Relaxed structures from a DFT study of CHCC adsorbed on Al-terminated NiAl(100)

They can include metastable forms and reference structures, such as a clean host or a free molecule. Learned potentials proposed many of the starting structures, and made any amorphous part.

A slab (Al48C3HNi36), relaxed in rev-vdW-DF2 with the first 48 atoms held:
88
Lattice="10.3862 0 0 -3.9947 9.5872 0 0 0 25" pbc="T T F"
Al 1.997 0.4 6
Al 5.992 1.198 6
Al -0.399 1.997 6
Al 3.595 2.796 6
Al 7.59 3.595 6
Al 1.198 4.394 6
Al 5.193 5.193 6
Al -1.198 5.992 6
Al 2.796 6.791 6
Al 6.791 7.59 6
Al 0.399 8.389 6
Al 4.394 9.188 6
Ni 0 0 7.44
Ni 3.995 0.799 7.44
Ni 7.989 1.598 7.44
Ni 1.598 2.397 7.44
Ni 5.593 3.196 7.44
Ni -0.799 3.995 7.44
Ni 3.196 4.794 7.44
Ni 7.19 5.593 7.44
Ni 0.799 6.392 7.44
Ni 4.794 7.19 7.44
Ni -1.598 7.989 7.44
Ni 2.397 8.788 7.44
Al 1.997 0.4 8.881
Al 5.992 1.198 8.881
Al -0.399 1.997 8.881
Al 3.595 2.796 8.881
Al 7.59 3.595 8.881
Al 1.198 4.394 8.881
Al 5.193 5.193 8.881
Al -1.198 5.992 8.881
Al 2.796 6.791 8.881
Al 6.791 7.59 8.881
Al 0.399 8.389 8.881
Al 4.394 9.188 8.881
Ni 0 0 10.321
Ni 3.995 0.799 10.321
Ni 7.989 1.598 10.321
Ni 1.598 2.397 10.321
Ni 5.593 3.196 10.321
Ni -0.799 3.995 10.321
Ni 3.196 4.794 10.321
Ni 7.19 5.593 10.321
Ni 0.799 6.392 10.321
Ni 4.794 7.19 10.321
Ni -1.598 7.989 10.321
Ni 2.397 8.788 10.321
Al 1.981 0.434 11.771
Al 5.988 1.147 11.78
Al -0.393 2.047 11.78
Al 3.612 2.762 11.771
Al 7.635 3.619 11.78
Al 1.2 4.38 11.768
Al 5.231 5.191 11.771
Al -1.215 5.987 11.768
Al 2.81 6.795 11.768
Al 6.753 7.592 11.771
Al 0.398 8.406 11.768
Al 4.351 9.163 11.78
Ni 3.232 4.77 13.142
Ni 0.795 6.394 13.102
Ni -1.627 8.009 13.144
Ni 10.296 0.061 13.168
Ni 7.989 1.598 13.222
Ni 5.684 3.135 13.159
Ni 3.959 0.761 13.339
Ni 1.637 2.438 13.329
Ni 7.212 5.641 13.339
Ni 4.771 7.138 13.329
Ni -0.713 4.126 13.408
Ni 2.309 8.658 13.408
Al 1.9 0.392 14.597
Al 6.008 1.173 14.608
Al -0.41 2.03 14.605
Al 3.692 2.808 14.601
Al 7.62 3.59 14.608
Al 5.219 5.099 14.601
Al 6.761 7.683 14.597
Al 4.36 9.185 14.605
Al 1.319 4.427 14.69
Al -1.234 6.105 14.702
Al 2.812 6.667 14.69
Al 0.282 8.379 14.701
C -0.244 7.087 16.167
C 1.914 5.649 16.287
C 0.788 6.399 16.488
H 2.51 5.251 17.115

A slab (Al48C3HNi36), relaxed in rev-vdW-DF2 with the first 48 atoms held:
88
Lattice="10.3862 0 0 -3.9947 9.5872 0 0 0 25" pbc="T T F"
Al 1.997 0.4 6
Al 5.992 1.198 6
Al -0.399 1.997 6
Al 3.595 2.796 6
Al 7.59 3.595 6
Al 1.198 4.394 6
Al 5.193 5.193 6
Al -1.198 5.992 6
Al 2.796 6.791 6
Al 6.791 7.59 6
Al 0.399 8.389 6
Al 4.394 9.188 6
Ni 0 0 7.44
Ni 3.995 0.799 7.44
Ni 7.989 1.598 7.44
Ni 1.598 2.397 7.44
Ni 5.593 3.196 7.44
Ni -0.799 3.995 7.44
Ni 3.196 4.794 7.44
Ni 7.19 5.593 7.44
Ni 0.799 6.392 7.44
Ni 4.794 7.19 7.44
Ni -1.598 7.989 7.44
Ni 2.397 8.788 7.44
Al 1.997 0.4 8.881
Al 5.992 1.198 8.881
Al -0.399 1.997 8.881
Al 3.595 2.796 8.881
Al 7.59 3.595 8.881
Al 1.198 4.394 8.881
Al 5.193 5.193 8.881
Al -1.198 5.992 8.881
Al 2.796 6.791 8.881
Al 6.791 7.59 8.881
Al 0.399 8.389 8.881
Al 4.394 9.188 8.881
Ni 0 0 10.321
Ni 3.995 0.799 10.321
Ni 7.989 1.598 10.321
Ni 1.598 2.397 10.321
Ni 5.593 3.196 10.321
Ni -0.799 3.995 10.321
Ni 3.196 4.794 10.321
Ni 7.19 5.593 10.321
Ni 0.799 6.392 10.321
Ni 4.794 7.19 10.321
Ni -1.598 7.989 10.321
Ni 2.397 8.788 10.321
Al 1.959 0.402 11.771
Al 5.991 1.213 11.768
Al -0.445 1.974 11.781
Al 3.579 2.831 11.771
Al 7.584 3.546 11.78
Al 1.203 4.445 11.78
Al 5.209 5.159 11.77
Al -1.155 6.017 11.78
Al 2.798 6.774 11.768
Al 6.828 7.588 11.77
Al 0.386 8.385 11.768
Al 4.411 9.193 11.768
Ni 3.958 0.823 13.141
Ni 4.823 7.171 13.144
Ni 2.401 8.786 13.101
Ni 1.506 2.458 13.158
Ni -0.799 3.995 13.223
Ni 7.281 5.532 13.167
Ni 5.553 3.155 13.329
Ni 3.232 4.832 13.339
Ni -1.576 8.042 13.328
Ni 6.37 9.539 13.34
Ni 7.903 1.466 13.408
Ni 0.887 6.521 13.408
Al 1.971 0.494 14.601
Al -0.429 2.002 14.607
Al 3.498 2.784 14.601
Al 7.6 3.562 14.605
Al 1.183 4.42 14.608
Al 5.291 5.201 14.598
Al -1.164 5.995 14.605
Al 6.821 7.497 14.598
Al 5.871 1.165 14.689
Al 2.914 6.802 14.702
Al 0.383 8.513 14.688
Al 4.429 9.075 14.702
C 3.44 8.093 16.169
C 1.282 9.531 16.286
C 2.407 8.781 16.488
H 4.679 0.342 17.113
